Simulation summary

[r²SCAN+rVV10] one O atom on free-standing monolayer 1H-WSe2 with one Se vacancy in the upper face (remark: a lower site may be missing; the highest hop lies on one face, not in the crossing): zero-point correction to the barrier to pass through the sheet from where it lands (from above) = -0.05 eV
[r²SCAN+rVV10] one C atom on free-standing graphene with a divacancy whose 4 rim atoms are replaced by N (remark: only between two bound sites, not for getting free; leaving the opening costs more; changing places with one of the sheet's atoms may be far easier): zero-point vibrational correction to the crossing barrier from the adsorbed minimum = -0.01 eV